DFT results

- clean copper (111) surface, tetrakis(tert-butoxo)hafnium adsorbed on a full inhibitor layer of acetylacetone (enol) (bound by Hacac → C5H7O2* + ½ H2; 2.7 per nm²), less one molecule per cell,, 1.48 nm² cell: transition-state theory on r2SCAN+rVV10 (remark: not checked against measurements; the inhibitors move aside, over an unknown barrier; with estimated vibrations) k_B T² d ln k_des/dT for molecular desorption at 250 °C 0.94 eV, log10 of the pre-exponential for desorption of the adsorbed molecule without reaction, in s⁻¹, at 250 °C 20.8, decadic logarithm of the molecular desorption rate constant in s⁻¹ at 150 °C 9.6, decadic logarithm of the molecular desorption rate constant in s⁻¹ at 250 °C 11.8
- Ti(OiPr)4 adsorbed on β-Si3N4(0001) with 6.0 OH and 6.0 NH per nm², coverage 0.67 per nm², intact: r2SCAN+rVV10 (remark: not checked against measurements; the surface is metastable, as it has a lower form) energy of adsorption, negative when adsorption is favorable -1.37 eV
- nitrogen incorporated in place of oxygen in an amorphous oxide of In, Ga and Zn in the atomic ratio 2:1:3, at an O site originally bonded to Zn at 1.94 Å, Zn at 1.97 Å, In at 2.12 Å, In at 2.27 Å: HSE06 (relaxed in HSE06) (remark: a learned potential made the glass; not checked against measurements, and a related check on crystals missed; one site in one model) (+1/0) donor level below the conduction band 0.81 eV, (0/-1) acceptor level below the conduction band 0.84 eV, (+1/-1) transition level above the valence band 1.47 eV, (+1/0) donor level above the valence band 1.48 eV, (0/-1) acceptor level above the valence band 1.46 eV
- ReGe2 (C2/m, monoclinic), r2SCAN structure, axes b < c < a: LAK ρλ product (constant mean free path, from the direction-averaged conductivity) 42.3 ×10⁻¹⁶ Ω m²